Simulation summary

Si₂N₂O(010) contacted by Re(0001), coincidence cell 3 was studied in r2SCAN+rVV10 with HSE06 band edges (remark: this method failed a lab check: a barrier's change between two metals on one substrate), where its Schottky barrier height for electrons equals 4.10 eV and its Schottky barrier height for holes equals 2.55 eV.
Within r2SCAN+rVV10 with HSE06 band edges, Au(001) on ZrO2(111) (baddeleyite structure) is found to have a Schottky barrier height for electrons of 1.83 eV. As measured, Au on ZrO2 has a Schottky barrier for electrons of 3.5 eV (ALD film on (100) Si, internal photoemission).